Within r²SCAN+rVV10 with HSE06 band edges, XeF2 (101) on a t-ZrO2 (001) substrate is found to have a valence offset (film less substrate) of -0.388 eV and a conduction offset (film less substrate) of -2.20 eV.
rhombohedral InSe (0001) on an InP (111)A substrate, coincidence cell 2 was studied in r²SCAN+rVV10 with HSE06 band edges, where its valence offset (film less substrate) equals 0.491 eV and its conduction offset (film less substrate) equals 0.233 eV.
Within r²SCAN+rVV10 with HSE06 band edges, ZnGa2Se4 (100) on a cubic La2O3 (110) substrate is found to have a valence offset (film less substrate) of -0.397 eV and a conduction offset (film less substrate) of -2.88 eV.
CaTe (100) on a Ca4P2O (001) substrate, coincidence cell 2 was studied in r²SCAN+rVV10 with HSE06 band edges, where its valence offset (film less substrate) equals -0.338 eV and its conduction offset (film less substrate) equals -0.350 eV.
Xe (110) on a Ca2Ge (011) substrate was studied in r²SCAN+rVV10 with HSE06 band edges, where its valence offset (film less substrate) equals -6.00 eV and its conduction offset (film less substrate) equals 0.275 eV.
SrMoO4 (001) on a LaCuOS (102) substrate, coincidence cell 2 was studied in r²SCAN+rVV10 with HSE06 band edges, where its valence offset (film less substrate) equals -3.33 eV and its conduction offset (film less substrate) equals -1.00 eV.
KLaO2 (0001) on a Ge2As2Te5 (0001) substrate was studied in r²SCAN+rVV10 with HSE06 band edges, where its valence offset (film less substrate) equals -0.295 eV and its conduction offset (film less substrate) equals 4.38 eV.
Within r²SCAN+rVV10 with HSE06 band edges, Pa-3 RuSe2(100) on F-43m InP(110), fit 2 is found to have a valence offset (film less substrate) of -0.336 eV and a conduction offset (film less substrate) of -0.492 eV.